Computed values

According to PBEsol, the point defect Hᵢ in ZnTe (net charge -1 e) (remark: rough, as an atom is too loosely held to be harmonic) has a H–Te stretching force constant for the 6th nearest Te atom of 1.2 eV/Å².